Calculated properties

We ran r2SCAN+rVV10 with HSE06 band edges on trigonal MgCl$_{2}$(0001) on top of triclinic In$_{4}$Sn$_{3}$O$_{12}$(01-1) and found that its band offset VBM(MgCl$_{2}$) − VBM(In$_{4}$Sn$_{3}$O$_{12}$) is -1.16 eV and its band offset CBM(MgCl$_{2}$) − CBM(In$_{4}$Sn$_{3}$O$_{12}$) is 3.06 eV.

We ran r2SCAN+rVV10 on tetragonal Ta$_{2}$Ni(101) on a monoclinic ZnWO$_{4}$(110) substrate and found that its minimum atom–atom distance between film and substrate is 1.96 Å and its interfacial dipole is -1.49 eV.